{"compound": "orthorhombic rubidium lithium chloride (RbLiCl₂)", "space_group": "Cmcm, orthorhombic", "method": "B3PW91", "atomic volume [Å3/atom]": 28}
{"compound": "orthorhombic strontium gold copper silicide (SrAuCuSi₂)", "space_group": "F222, orthorhombic", "method": "HSE06 hybrid DFT", "calculated electronic band gap [eV]": 0.0}
{"compound": "monoclinic SnPbF₂Br₂", "space_group": "Pm, monoclinic", "method": "r2SCAN+rVV10", "highest Γ-point phonon frequency of the simulation cell [1/cm]": 345.7, "SnFBr–PbFBr mixing energy (P21/m endmembers as reference) [meV per atom]": 0.147}
{"compound": "RaSrMgMoO6", "space_group": "F-43m", "method": "PET-MAD-S 1.6 (machine-learned potential)", "G_Hill [GPa]": 79.39, "Young's modulus (Voigt–Reuss–Hill average) [GPa]": 196.5, "second-order elastic constant C11 [GPa]": 213.0, "second-order elastic constant C12 [GPa]": 80.50, "second-order elastic constant C44 [GPa]": 89.59, "Poisson's ratio (Voigt–Reuss–Hill average)": 0.237}
{"compound": "tetragonal MgBeGe₂P₄", "space_group": "I4̄, tetragonal", "system": "-1.2% biaxial strain parallel to (001)", "method": "HSE06 hybrid DFT", "calculated electronic band gap [eV]": 1.9}
{"compound": "trigonal MgCd₅S₂Te₄", "space_group": "P3m1, trigonal", "system": "at a pressure of 1.5 GPa", "method": "HSE06 hybrid DFT", "calculated minimum direct band gap [eV]": 1.100}
{"compound": "CsK2Cu3As2", "space_group": "R-3m", "system": "at 4 GPa", "method": "HSE06 hybrid DFT", "atomic volume [Å3/atom]": 24}
{"compound": "BeMg2Zn2Te5", "space_group": "R3m", "system": "-2.4% uniaxial strain along [1-100]", "method": "DSH", "calculated electronic band gap [eV]": 3.0}